Simulation summary

Formula, Space group, System, Theory, Remark, Result
Hg5SeS4, P3m1, electrons, r2SCAN + spin-orbit coupling, "The undoped crystal's own electrons and holes change the coefficient by 10 μV/K or more up to 10¹⁹ per cm³ at 300 K, up to 10¹⁹ at 600 K and up to 10¹⁹ at 900 K, and the second set's often at heavier doping and lower temperature too. Those values hang on the gap, and on giving electrons and holes the same relaxation time. r2SCAN can close a real gap", maximum PF/τ at 300 K 1.7 ×10¹⁰ W/(m K² s); maximum PF/τ at 600 K 2.9 ×10¹⁰ W/(m K² s); maximum PF/τ at 900 K 4.8 ×10¹⁰ W/(m K² s)
SrNi3, R-3m, -, r2SCAN, -, mean-field critical temperature 146 K; ΘCW 143 K
Zr4IrPt, P4/mcc, -, r2SCAN, -, absolute value of eQV_zz/h at the iridium nucleus 460 MHz; highest pure quadrupole resonance frequency of iridium 230 MHz; principal component of the electric field gradient at the platinum site -9.09 ×10²¹ V/m²; quadrupole asymmetry parameter for platinum 0.00
a-ScO₁.₂₉N₀.₁₄ on a ML MoS₂ substrate, -, -, r2SCAN with hybrid band edges, a learned potential made the glass; this method failed its lab check, valence band offset (semiconductor relative to the insulator) 0.146 eV
tetragonal MnPd(001)/tetragonal PrSF(001) contact, -, -, r2SCAN+rVV10 with HSE06 band edges, this method failed a lab check: a barrier's change between two metals on one substrate; 4f levels left out, electron injection barrier 0.02 eV; hole injection barrier 2.06 eV
intermetallic HfPd₆Au₂, No. 12, Mössbauer signal from 197Au nuclei, r2SCAN, -, QS(Au) -1.14 mm/s; principal component of the electric field gradient at the gold site -10.7 ×10²¹ V/m²; quadrupole asymmetry parameter for gold 0.04
SrAuZn₂Si (strontium gold zinc silicide), No. 44, Mössbauer signal from 197Au nuclei, r2SCAN, -, QS(Au) 1.73 mm/s; principal component of the electric field gradient at the gold site 14.3 ×10²¹ V/m²; quadrupole asymmetry parameter for gold 0.96
intermetallic Co₂Pt, No. 141, -, r2SCAN + spin-orbit coupling, -, platinum orbital moment m_orb for S ∥ c 0.076 μ_B; platinum orbital moment m_orb for S ∥ a 0.085 μ_B